Calculated properties

* Sr₂Co(PO₄)₂ (010) surface (P2₁/c), Sr termination above O, from the bulk band edges: hybrid DFT (HSE06) CBM depth below vacuum 1.0 eV
* HgZn2Te3 (Cc), (010) surface, ending in HgZnTe2 over Te, from the bulk band edges: r²SCAN+rVV10 CBM depth below vacuum 4.3 eV
* alpha-P3N5 (C2/c), (100) surface, ending in N over PN, from the bulk band edges: hybrid DFT (HSE06) CBM depth below vacuum 2.3 eV
* AgRh(SO₄)₂ (110) surface (C2/m), half a layer of O termination above S, half a layer of O and 2 O, from the bulk band edges: DFT (r2SCAN) CBM depth below vacuum 6.9 eV
* yttrium carbide (Y₄C₃) (I4̄3d), (100) face, half a layer of C termination above 2 Y, from the bulk band edges: DFT (r2SCAN) CBM depth below vacuum 2.4 eV
* Y4Al2O9 (P21/c), (110) surface, ending in O (out of 3 O) over Y, 2 O (out of 3 O) and O, from the bulk band edges: hybrid DFT (HSE06) CBM depth below vacuum 0.8 eV
* Cu₂ZnSiTe₂Se₂ (110) surface (C2), half a layer of Zn termination above Te, from the bulk band edges: DFT (r2SCAN) CBM depth below vacuum 3.8 eV
* Rb₃H₆TeO₆Cl₃ (022̄1) surface (R3̄c), Rb (out of RbHO₂) termination above H, O, HCl, RbCl, Cl (out of HCl) and RbHO₂, from the bulk band edges: DFT (r2SCAN) CBM depth below vacuum 2.6 eV